Calculated properties

* orthorhombic Sr4Pd4Sb3As (Imm2, no. 44): r²SCAN+rVV10 formation energy referenced to the P63/mmc phases of SrPdSb and SrPdAs 8.465 meV per atom